Computed values

## AgZn₈ (C2/m)
r2SCAN meta-GGA results
shear modulus G: 36.3 GPa
Young's modulus (Y): 96.8 GPa
Poisson coefficient: 0.33
crystal density: 8.10 g/cc
incompressibility K: 95.9 GPa
universal anisotropy index A^U: 0.42

## ScHfPtCu (F-43m)
r2SCAN meta-GGA results
shear modulus G: 48.2 GPa
Young's modulus (Y): 130 GPa
Poisson coefficient: 0.35
crystal density: 11.5 g/cc
incompressibility K: 146 GPa
universal anisotropy index A^U: 0.17

## NaC4N3 (P-1)
r2SCAN meta-GGA results
shear modulus G: 6.2 GPa
Young's modulus (Y): 16.8 GPa
Poisson coefficient: 0.35
crystal density: 1.52 g/cc
incompressibility K: 14.7 GPa
universal anisotropy index A^U: 7.4

## Mg₃PtN (Pm3̄m)
r2SCAN meta-GGA results
shear modulus G: 62.8 GPa
Young's modulus (Y): 158 GPa
Poisson coefficient: 0.25
crystal density: 6.48 g/cc
incompressibility K: 107 GPa
universal anisotropy index A^U: 0.00